MgNb3O12Sr4 (Im-3m, no. 229) was studied in r2SCAN, where its interband part of Im ε(ω) at a photon energy of 0.5 eV equals 0.75, its interband part of Im ε(ω) at a photon energy of 0.75 eV equals 0.00, its interband part of Im ε(ω) at a photon energy of 1 eV equals 0.00, its interband part of Im ε(ω) at a photon energy of 1.25 eV equals 0.03, its interband part of Im ε(ω) at a photon energy of 1.5 eV equals 0.17 and its interband part of Im ε(ω) at a photon energy of 2 eV equals 0.15.

Within r2SCAN, Mo5Nb4Zr (P4/mmm, no. 123) is found to have an interband part of Im ε(ω) at a photon energy of 3 eV of 21 and an interband part of Im ε(ω) at a photon energy of 5 eV of 19.

Mg3Ga3Sn (P63/m) was studied in r2SCAN, where its interband part of Im ε(ω) at a photon energy of 0.5 eV equals 166, its interband part of Im ε(ω) at a photon energy of 0.75 eV equals 121, its interband part of Im ε(ω) at a photon energy of 1 eV equals 87, its interband part of Im ε(ω) at a photon energy of 1.25 eV equals 69, its interband part of Im ε(ω) at a photon energy of 1.5 eV equals 55 and its interband part of Im ε(ω) at a photon energy of 2 eV equals 29.

Within r2SCAN, Hf4MgN5 (I4/m, no. 87) is found to have an interband part of Im ε(ω) at a photon energy of 3 eV of 1.2 and an interband part of Im ε(ω) at a photon energy of 5 eV of 3.6.